{"compound": "AgCuV3", "space_group": "Cmcm, #63", "method": "r2SCAN meta-GGA", "mean nearest-neighbour (NN) distance of copper for a coordination number of 13 [Å]": 2.795}